r²SCAN run on diffusion of the pair of substitutional Al and a vacancy on Si sites along the (211) twin boundary in C11b MoSi2 (remark: not checked against measurements) finished: segregation energy from the same defect in bulk MoSi2 (negative if bound) = -1.48 eV